Computed values

When CuInGa4O8 (space group F-43m) is calculated with HSE06, the magnetic moment is 0.00 μB/atom.
When Co4S3OCl4 (space group P3m1) (keeping the Ir4S3OCl4 lattice) is calculated with LDA, the magnetic moment is 0.00 μB/atom.